Cl6CsInMn(11-20) surface (#149) (t_film = 6.5 Å) was studied in DFT-HSE06, where its conduction band minimum below the vacuum level equals 3.5 eV. A slab model of the (110) surface of Au2HfZn (around 9 angstroms thick, outermost hafnium swapped out for manganese) was studied in DFT-r2SCAN, where its magnetic moment per atom equals 0.6 μ_B/atom.